PbTeO3 (P41), temperature: 300 | r²SCAN | c-axis κ_lat at 300 K from first-principles Boltzmann transport (r²SCAN): 0.75 W/m·K